Formula & Symmetry & experimental value & Method & Mass density [g/cm3] & ΔE vs. competing phases [meV/atom] & Cohesive energy [eV/atom] & D(E$_F$) [per eV per atom] \\
\hline
hafnium silicon telluride & P4/nmm, no. 129 & density 8.47 g/cm³ (calculated from lattice parameters) & r2SCAN+rVV10 & 8.35 & -23 & 5.48 & 0.21 \\